First-principles data

TiPdSi2 in P4/mmm, +2% biaxial strain in the (001) plane by r²SCAN → DOS within ~0.2 eV of EF 0.456 states/eV per atom, strain energy 7.400 meV/atom, avg. in-plane stress (+ = tension) 3.930 GPa
Mn2Ba3O5 in Immm, #71, at the lattice parameters of Ba3Cu2O5 by r²SCAN → DOS within ~0.2 eV of EF 0.133 states/eV per atom, electron spin polarization in an energy window around EF 4.44 %, maximum site-projected spin moment 3.525 μ_B
NiIn2Co5 in R3m, #160, (10-10)-plane biaxial strain: -1% by GGA-PBEsol → DOS within ~0.2 eV of EF 1.074 states/eV per atom, electron spin polarization in an energy window around EF -64.22 %, maximum site-projected spin moment 1.864 μ_B, strain energy 1.761 meV/atom, avg. in-plane stress (+ = tension) -2.122 GPa
NbNi2Ge2 in I4/mmm, #139 by vdW-DF2 → DOS within ~0.2 eV of EF 0.690 states/eV per atom
Ba2SbVN4 in P4mm, #99 by WC → DOS within ~0.2 eV of EF 0.287 states/eV per atom
TiTaCo2Al4 in Pmm2, +0.75% biaxial strain in the (010) plane by GGA-PBEsol → DOS within ~0.2 eV of EF 0.447 states/eV per atom, strain energy 1.316 meV/atom, avg. in-plane stress (+ = tension) 2.044 GPa
Zn3Ag7 in C2/m, #12 by r2SCAN+SOC → DOS within ~0.2 eV of EF 0.237 states/eV per atom
In3As2Sb in Immm, #71, under biaxial strain of +3% in the (001) plane, other dimensions fixed by r2SCAN+SOC → DOS within ~0.2 eV of EF 0.565 states/eV per atom
Bi2Cr2Ra in I4/mmm, #139, under an applied pressure of 1 GPa by r²SCAN → DOS within ~0.2 eV of EF 0.482 states/eV per atom, maximum site-projected spin moment 3.969 μ_B
MgAg7 in Fmmm, #69 by r²SCAN → DOS within ~0.2 eV of EF 0.265 states/eV per atom, G_Hill 27.95 GPa, modulus of elasticity (Hill average) 76.39 GPa, ν_VRH 0.367, polycrystalline longitudinal elastic wave velocity vl 3.775 km s⁻¹, isotropic aggregate VS 1.732 km s⁻¹
Zn2Cd3Se3Te2 in R3m, #160, under an applied pressure of 4 GPa by r²SCAN → DOS within ~0.2 eV of EF 0.208 states/eV per atom
Pd4Ag5 in Immm, +1.5% biaxial strain in the (100) plane by HSE → DOS within ~0.2 eV of EF 0.237 states/eV per atom, strain energy 4.349 meV/atom, avg. in-plane stress (+ = tension) 2.584 GPa
NiNa2S2 in Ibam, #72 by optB88-vdW (remark: not the ground state) → DOS within ~0.2 eV of EF 0.679 states/eV per atom, electron spin polarization in an energy window around EF 20.02 %, maximum site-projected spin moment 0.751 μ_B
In2SiO in I-42d by r²SCAN → DOS within ~0.2 eV of EF 0.086 states/eV per atom
Pd2Nb5 in I4/mmm, #139 by HSE → DOS within ~0.2 eV of EF 0.737 states/eV per atom
Ru5Nb3Ti2 in P4/mmm, #123 by rVV10 → DOS within ~0.2 eV of EF 0.936 states/eV per atom
Cu2Ta in Immm, #71 by BEEF-vdW → DOS within ~0.2 eV of EF 0.399 states/eV per atom, ⟨vF⟩ 4.649 10⁵ m/s
BaSrMg2In6 in C222, -4.5% biaxial strain in the (001) plane, other dimensions held by AM05 → DOS within ~0.2 eV of EF 0.305 states/eV per atom
SnGe in F-43m, #216 by r²SCAN → DOS within ~0.2 eV of EF 0.015 states/eV per atom, G_Hill 36.17 GPa, modulus of elasticity (Hill average) 89.00 GPa, elastic tensor component C11 89.32 GPa, elastic tensor component C12 37.87 GPa, elastic tensor component C44 45.44 GPa
Ni8Ir in I4/mmm, #139 by AM05 → DOS within ~0.2 eV of EF 1.561 states/eV per atom, electron spin polarization in an energy window around EF -58.28 %, maximum site-projected spin moment 0.719 μ_B
LaRu2SiP in I4mm, on the lattice of SrRu2SiP by GGA-PBEsol → DOS within ~0.2 eV of EF 0.462 states/eV per atom
W5Ta2 in C2/m, #12 by mBEEF → DOS within ~0.2 eV of EF 0.392 states/eV per atom
Al4Cu5Ta in P4/mmm, #123, at the lattice parameters of TaCo5Al4 by GGA-PBEsol → DOS within ~0.2 eV of EF 0.255 states/eV per atom
Mn3ZnGe2 in P6/mmm, on the lattice of Mn3SnGe2 by GGA-PBEsol → DOS within ~0.2 eV of EF 0.790 states/eV per atom, electron spin polarization in an energy window around EF -15.57 %, maximum site-projected spin moment 2.268 μ_B, MAE (positive for easy axis) -0.098 meV/atom, E_MCA/V (easy axis positive) -1.017 MJ/m³, local orbital moment on the most magnetic species 0.011 μ_B